First-principles data

HSE06 predicts that trigonal TaV2Pd9 intermetallic (space group P-3m1, trigonal) has a magnetic moment per atom of 0.3 μ_B/atom.
PBEsol gives Gd2Co2Si5Ge (space group Amm2) a unit-cell parameter a of 5.735 angstrom, a b of 5.728 angstrom, a unit-cell parameter c of 9.527 angstrom, a calculated density of 6.849 g cm⁻³ and a mean nearest-neighbor separation of 2.364 angstrom.